We ran ωB97M-V/SMD//B3LYP-D4 on the aqueous oxidation of the Si-B bond of SiH2(OH)-BH3⁻ (a cluster model of boron-doped silicon) by peracetic acid (one-step oxidation pathway at c_etchant = 1 M, model with 3 additional explicit H₂O) (remark: this method missed its lab check) and found that its ΔG‡ component at 25 °C from the electronic energy in vacuum is -7.7 kJ mol⁻¹, its implicit-solvent correction to the activation free energy at 25 °C is 55.4 kJ mol⁻¹, its vibrational zero-point term in the activation Gibbs energy at T = 25 °C is 7.2 kJ mol⁻¹, its thermal enthalpy contribution to the Gibbs free energy of activation at 25 °C is -2.0 kJ mol⁻¹ and its −TΔS‡ at 25 °C is 54.0 kJ mol⁻¹. We ran ωB97M-V/SMD//B3LYP-D4 on the Si-N cleavage reaction in the SiN_x wet etch by aqueous HCl (model cluster Si(OH)₃-NH₂) (reactants plus 3 explicit H2O, preformed etchant complex conc. 1 M, associative mechanism) (remark: this method missed its lab check; ωB97M-V's Si-N barriers are far below those from measured etch rates) and found that its ΔG‡ component at 25 °C from the electronic energy in vacuum is 53.5 kJ mol⁻¹, its implicit-solvent correction to the activation free energy at 25 °C is 5.2 kJ mol⁻¹, its vibrational zero-point term in the activation Gibbs energy at T = 25 °C is -8.8 kJ mol⁻¹, its thermal enthalpy contribution to the Gibbs free energy of activation at 25 °C is 4.4 kJ mol⁻¹ and its −TΔS‡ at 25 °C is -10.9 kJ mol⁻¹. When the aqueous cleavage of the Si-O bond of Si(OSiH3)2Cl-OSiH3 (a cluster model of SiO2) by water (3 further explicit waters, in pure water, associative path) is calculated with ωB97M-V/SMD//B3LYP-D4 (remark: this method missed its lab check), the ΔG‡ component at 25 °C from the electronic energy in vacuum is 31.6 kJ mol⁻¹, the implicit-solvent correction to the activation free energy at 25 °C is -24.7 kJ mol⁻¹, the vibrational zero-point term in the activation Gibbs energy at T = 25 °C is 3.3 kJ mol⁻¹, the thermal enthalpy contribution to the Gibbs free energy of activation at 25 °C is -4.8 kJ mol⁻¹ and the −TΔS‡ at 25 °C is 61.6 kJ mol⁻¹. When the aqueous hydrolysis of the Si-N bond of Si(NH₂)₂(OH)-NHSiH₃ (Si3N4 cluster model) assisted by F⁻ (with 3 extra explicit water molecules and 1 M etchant, via an associative route) is calculated with ωB97M-V/SMD//B3LYP-D4 (remark: this method missed its lab check; ωB97M-V's Si-N barriers are far below those from measured etch rates), the ΔG‡ component at 25 °C from the electronic energy in vacuum is 73.3 kJ mol⁻¹, the implicit-solvent correction to the activation free energy at 25 °C is -73.5 kJ mol⁻¹, the vibrational zero-point term in the activation Gibbs energy at T = 25 °C is 18.3 kJ mol⁻¹, the thermal enthalpy contribution to the Gibbs free energy of activation at 25 °C is -3.8 kJ mol⁻¹ and the −TΔS‡ at 25 °C is 61.3 kJ mol⁻¹. When the aqueous cleavage of the Si-H bond of SiH(SiH3)2-H (a cluster model of silicon) by F⁻ with NH4⁺ (reactants plus 3 explicit H2O, preformed etchant complex conc. 1 M, associative mechanism) is calculated with ωB97M-V/SMD//B3LYP-D4 (remark: this method missed its lab check), the ΔG‡ component at 25 °C from the electronic energy in vacuum is 30.7 kJ mol⁻¹, the implicit-solvent correction to the activation free energy at 25 °C is 29.1 kJ mol⁻¹, the vibrational zero-point term in the activation Gibbs energy at T = 25 °C is -5.9 kJ mol⁻¹, the thermal enthalpy contribution to the Gibbs free energy of activation at 25 °C is 3.7 kJ mol⁻¹ and the −TΔS‡ at 25 °C is 42.9 kJ mol⁻¹. We ran ωB97M-V/SMD//B3LYP-D4 on the aqueous cleavage of the Si-Si bond of Si(OSiH3)(SiH3)(OH)-SiH3 (a cluster model of silicon with oxygen) by HF2⁻ (with 3 extra explicit water molecules and 1 M etchant, via an associative route) (remark: this method missed its lab check) and found that its ΔG‡ component at 25 °C from the electronic energy in vacuum is -109.2 kJ mol⁻¹, its implicit-solvent correction to the activation free energy at 25 °C is 90.7 kJ mol⁻¹, its vibrational zero-point term in the activation Gibbs energy at T = 25 °C is 10.3 kJ mol⁻¹, its thermal enthalpy contribution to the Gibbs free energy of activation at 25 °C is -1.6 kJ mol⁻¹ and its −TΔS‡ at 25 °C is 57.4 kJ mol⁻¹. When the aqueous-phase hydrolysis of the Ga-P linkage by H₃O⁺ in the Ga(OH)₂(H₂O)-PH₂ cluster representing GaP (with 4 extra water molecules treated explicitly, 1 mol L⁻¹ etchant, via hydrolysis) is calculated with ωB97M-V/SMD//B3LYP-D4 (remark: this method missed its lab check; the metal has fewer neighbors than in many solids, so may react far more easily than its film; the metal may hold too few waters; ωB97M-V's barriers on metals are below measured ones), the ΔG‡ component at 25 °C from the electronic energy in vacuum is 99.0 kJ mol⁻¹, the implicit-solvent correction to the activation free energy at 25 °C is -19.0 kJ mol⁻¹, the vibrational zero-point term in the activation Gibbs energy at T = 25 °C is -12.3 kJ mol⁻¹, the thermal enthalpy contribution to the Gibbs free energy of activation at 25 °C is -2.3 kJ mol⁻¹ and the −TΔS‡ at 25 °C is 5.1 kJ mol⁻¹. We ran ωB97M-V/SMD//B3LYP-D4 on neutral Y–O bond hydrolysis in Y(OH)F(H₂O)–OY(OH)₂(H₂O) (Y₂O₃ cluster model) in water (hydrolysis in pure H₂O, 3 explicit waters in addition to the reactants) (remark: this method missed its lab check; the metal has fewer neighbors than in many solids, so may react far more easily than its film; the metal may hold too few waters; ωB97M-V's barriers on metals are below measured ones; forms with a further bridge, which can be much lower, were left out) and found that its ΔG‡ component at 25 °C from the electronic energy in vacuum is 52.9 kJ mol⁻¹, its implicit-solvent correction to the activation free energy at 25 °C is -13.3 kJ mol⁻¹, its vibrational zero-point term in the activation Gibbs energy at T = 25 °C is 1.6 kJ mol⁻¹, its thermal enthalpy contribution to the Gibbs free energy of activation at 25 °C is -6.1 kJ mol⁻¹ and its −TΔS‡ at 25 °C is 13.0 kJ mol⁻¹. We ran ωB97M-V/SMD//B3LYP-D4 on Si-N bond breaking by H2O (aqueous, Si3N4 cluster model Si(NHSiH₃)(NH₂)₂-NH₂) (associative mechanism, in pure water, 3 extra water molecules treated explicitly) (remark: this method missed its lab check; ωB97M-V's Si-N barriers are far below those from measured etch rates) and found that its ΔG‡ component at 25 °C from the electronic energy in vacuum is 31.9 kJ mol⁻¹, its implicit-solvent correction to the activation free energy at 25 °C is -4.4 kJ mol⁻¹, its vibrational zero-point term in the activation Gibbs energy at T = 25 °C is 6.0 kJ mol⁻¹, its thermal enthalpy contribution to the Gibbs free energy of activation at 25 °C is -1.3 kJ mol⁻¹ and its −TΔS‡ at 25 °C is 45.9 kJ mol⁻¹. We ran ωB97M-V/SMD//B3LYP-D4 on HF₂⁻-mediated Si–Ge bond scission in the SiGe model cluster SiH₂(OH)-Ge(GeH₃)₃ in water (with 3 extra explicit water molecules and 1 M etchant, via an associative route) (remark: this method missed its lab check; ωB97M-V's barriers for Ge and SiGe are far above those from measured etch rates) and found that its ΔG‡ component at 25 °C from the electronic energy in vacuum is -53.3 kJ mol⁻¹, its implicit-solvent correction to the activation free energy at 25 °C is 42.2 kJ mol⁻¹, its vibrational zero-point term in the activation Gibbs energy at T = 25 °C is 2.5 kJ mol⁻¹, its thermal enthalpy contribution to the Gibbs free energy of activation at 25 °C is -1.6 kJ mol⁻¹ and its −TΔS‡ at 25 °C is 61.2 kJ mol⁻¹. When the aqueous cleavage of the Ge-Ge bond of GeH(GeH3)(OH)-GeH3 (a cluster model of germanium) by HF2⁻ (3 further explicit waters, etchant at 1 mol/L, direct path with no adduct) is calculated with ωB97M-V/SMD//B3LYP-D4 (remark: this method missed its lab check; ωB97M-V's barriers for Ge and SiGe are far above those from measured etch rates), the ΔG‡ component at 25 °C from the electronic energy in vacuum is 1.4 kJ mol⁻¹, the implicit-solvent correction to the activation free energy at 25 °C is 74.9 kJ mol⁻¹, the vibrational zero-point term in the activation Gibbs energy at T = 25 °C is -4.9 kJ mol⁻¹, the thermal enthalpy contribution to the Gibbs free energy of activation at 25 °C is -0.1 kJ mol⁻¹ and the −TΔS‡ at 25 °C is 53.4 kJ mol⁻¹. We ran ωB97M-V/SMD//B3LYP-D4 on the aqueous cleavage of the Si-O bond of Si(CH3)3-OSi(OH)3 (a cluster model of a silylated oxide or low-k film) by water (helped by HF) (adduct-free direct pathway, 1 M etchant, 3 added explicit waters) (remark: this method missed its lab check) and found that its ΔG‡ component at 25 °C from the electronic energy in vacuum is 120.5 kJ mol⁻¹, its implicit-solvent correction to the activation free energy at 25 °C is -88.1 kJ mol⁻¹, its vibrational zero-point term in the activation Gibbs energy at T = 25 °C is 14.1 kJ mol⁻¹, its thermal enthalpy contribution to the Gibbs free energy of activation at 25 °C is -1.8 kJ mol⁻¹ and its −TΔS‡ at 25 °C is 59.1 kJ mol⁻¹. We ran ωB97M-V/SMD//B3LYP-D4 on the aqueous cleavage of the Si-O bond of Si(OH)3-OAs(OH)2 (a cluster model of arsenic-doped oxide) by H3PO4 (3 further explicit waters, etchant at 1 mol/L, associative path) (remark: this method missed its lab check) and found that its ΔG‡ component at 25 °C from the electronic energy in vacuum is -128.5 kJ mol⁻¹, its implicit-solvent correction to the activation free energy at 25 °C is 116.6 kJ mol⁻¹, its vibrational zero-point term in the activation Gibbs energy at T = 25 °C is 12.4 kJ mol⁻¹, its thermal enthalpy contribution to the Gibbs free energy of activation at 25 °C is -4.7 kJ mol⁻¹ and its −TΔS‡ at 25 °C is 67.9 kJ mol⁻¹. We ran ωB97M-V/SMD//B3LYP-D4 on the aqueous-phase reaction of F⁻ with SiH₂(SiH₃)-SiH₃ (Si cluster model) that breaks the Si-Si bond (1 further explicit water, etchant at 1 mol/L, associative path) (remark: this method missed its lab check; rough, as its top isn't a saddle; with so few waters the separated reactants lie too high, so the etchant seems too reactive) and found that its ΔG‡ component at 25 °C from the electronic energy in vacuum is -90.6 kJ mol⁻¹, its implicit-solvent correction to the activation free energy at 25 °C is 111.9 kJ mol⁻¹, its vibrational zero-point term in the activation Gibbs energy at T = 25 °C is -0.3 kJ mol⁻¹, its thermal enthalpy contribution to the Gibbs free energy of activation at 25 °C is 3.2 kJ mol⁻¹ and its −TΔS‡ at 25 °C is 32.8 kJ mol⁻¹. We ran ωB97M-V/SMD//B3LYP-D4 on the cleavage of the Si–O bond in the Hf silicate model cluster Si(OH)₃-OHf(OH)₃ by aqueous HF in the presence of H₃O⁺ (reactants plus 3 explicit H2O, preformed etchant complex conc. 1 M, associative mechanism) (remark: this method missed its lab check; the metal has fewer neighbors than in many solids, so may react far more easily than its film; the metal may hold too few waters; forms with a further bridge, which can be much lower, were left out) and found that its ΔG‡ component at 25 °C from the electronic energy in vacuum is -0.6 kJ mol⁻¹, its implicit-solvent correction to the activation free energy at 25 °C is 56.7 kJ mol⁻¹, its vibrational zero-point term in the activation Gibbs energy at T = 25 °C is -2.1 kJ mol⁻¹, its thermal enthalpy contribution to the Gibbs free energy of activation at 25 °C is -3.9 kJ mol⁻¹ and its −TΔS‡ at 25 °C is 9.2 kJ mol⁻¹. When the splitting of the silicon model compound SiH₂(SiH₃)-SiH₃ at the Si-Si bond by the NH₂O⁻ anion in water (with 3 extra explicit water molecules and 1 M etchant, via an associative route) is calculated with ωB97M-V/SMD//B3LYP-D4 (remark: this method missed its lab check), the ΔG‡ component at 25 °C from the electronic energy in vacuum is -33.9 kJ mol⁻¹, the implicit-solvent correction to the activation free energy at 25 °C is 55.4 kJ mol⁻¹, the vibrational zero-point term in the activation Gibbs energy at T = 25 °C is -8.2 kJ mol⁻¹, the thermal enthalpy contribution to the Gibbs free energy of activation at 25 °C is 2.0 kJ mol⁻¹ and the −TΔS‡ at 25 °C is 47.3 kJ mol⁻¹.